At the ωB97X-D3(BJ) level, gaseous CH2Ph (name: benzyl radical) shows a minimum Hirshfeld spin population of an individual CH moiety of -0.06 and a highest spin population of a single CH unit from Hirshfeld analysis of 0.19. According to ωB97X-D3(BJ), gaseous iPrCp (name: isopropylcyclopentadienyl radical) has a minimum Hirshfeld spin population of an individual CH moiety of -0.04, a highest spin population of a single CH unit from Hirshfeld analysis of 0.37 and a Hirshfeld-integrated spin density on the C atom without attached H of 0.36.